Simulation summary

Compound  Space group  Case  Theory  ΔH<sub>f</sub> [eV atom⁻¹]  lab value
CaV0.125Sn0.875O3  Pnma  random alloy  r²SCAN+U  -2.62  -
Lu2Ru0.75Sn1.25O7  Fd-3m  random alloy  r2SCAN  -2.65  -
ordered Ta<sub>0.25</sub>Nb<sub>0.75</sub>Ru  #123  -  r2SCAN  -0.28  -
VOSe  #156  -  r²SCAN+rVV10  -1.61  -
Sr<sub>3</sub>V<sub>1.5</sub>Mn<sub>0.5</sub>O<sub>7</sub>  #139  random mixed crystal  r²SCAN+U  -2.91  -
Ag<sub>0.75</sub>Cu<sub>1.25</sub>CdGeS<sub>4</sub>  #31  random mixed crystal  r2SCAN  -0.48  -
Sr<sub>0.257</sub>Ba<sub>0.743</sub>O<sub>2</sub>  #139  random mixed crystal  r2SCAN  -2.08  -
Ir<sub>0.75</sub>Pt<sub>0.25</sub>Ge  #62  random mixed crystal  r2SCAN  -0.40  -
X1-Lu<sub>2</sub>SiO<sub>5</sub>  -  -  r2SCAN  -3.60  -
SrSiN<sub>2</sub>  #14  -  r2SCAN  -1.39  -
Nb<sub>2</sub>Al<sub>0.5</sub>In<sub>0.5</sub>C  #194  random mixed crystal  r2SCAN  -0.55  -
Sc<sub>2</sub>Te<sub>1.125</sub>S<sub>1.875</sub>  #70  random mixed crystal  r²SCAN+rVV10  -1.87  -
rhombohedral Sb<sub>2</sub>Te<sub>3</sub>  -  -  r²SCAN+rVV10  -0.13  formation enthalpy = -56.5 kJ/mol (rhombohedral, 298 K)
Nb<sub>0.75</sub>Y<sub>0.25</sub>B<sub>2</sub>  #191  random mixed crystal  r2SCAN  -0.74  -
Sn<sub>0.619</sub>Nb<sub>0.381</sub>Se<sub>2</sub>  #164  random mixed crystal  r²SCAN+rVV10  -0.60  -
Y<sub>0.933</sub>Ru<sub>0.067</sub>N  #225  random mixed crystal  r2SCAN  -1.77  -
Y3Ir  Pnma  -  r2SCAN  -0.60  -
Ti<sub>5</sub>Si<sub>2.25</sub>Ga<sub>0.75</sub>  #193  random mixed crystal  r2SCAN  -0.72  -
Mn2SnS4  Cmmm  -  r2SCAN  -0.83  -
Mn<sub>2</sub>Cl<sub>3</sub>F  #12  -  r²SCAN+U+rVV10  -1.92  -
MgTe<sub>0.756</sub>Se<sub>0.244</sub>  #216  random mixed crystal  r²SCAN+rVV10  -1.12  -
LaSc<sub>0.5</sub>Rh<sub>0.5</sub>O<sub>3</sub>  #62  random mixed crystal  r2SCAN  -3.12  -
Mn<sub>0.733</sub>Zn<sub>0.267</sub>Ni  #221  random mixed crystal  r2SCAN  -0.28  -
Ca<sub>3</sub>Al<sub>2</sub>P<sub>4</sub> (calcium aluminum phosphide)  #15  -  r2SCAN  -1.19  -